First-principles data

ωB97X-D3(BJ) run on gaseous Ta(CH2Ph)Cl4⁻, doublet, anion of: (benzyl)tetrachlorotantalum finished: ZPVE = 3.359 eV
ωB97X-D3(BJ) run on gaseous Al(NEt2)⁺, doublet, cation of: (diethylamido)aluminium finished: ZPVE = 3.770 eV
ωB97X-D3(BJ) run on gaseous IrF2Cl⁻, doublet, anion of: chlorodifluoroiridium (remark: a ground state's spin is unsure) finished: ZPVE = 0.122 eV
ωB97X-D3(BJ) run on gaseous Al(NEt2)2, name: bis(diethylamido)aluminium finished: ZPVE = 7.625 eV